Computed values

With r²SCAN with a full core hole, we obtain for an O atom (of a hydroxyl; neighbours Ga at 1.92 Å (which has 4 O), In at 2.15 Å (5 O); H at 0.973 Å; 0.97 Å from the defect) at interstitial H (charge +1; as a hydroxyl; nearest metals Ga at 2.6 Å, In at 2.8 Å, Ga at 2.9 Å, Zn at 3.0 Å and Zn at 3.4 Å) in low-density a-InGaZnO4 (ρ = 4.75 g/cm³) (remark: such values missed their lab check; a learned potential made the glass) a ΔE_onset (O K-edge XAS, relative to the same atom without the defect) of 2.54 eV and a centre-of-gravity shift of the O K-edge absorption spectrum with respect to the same atom in the defect-free cell of 0.92 eV.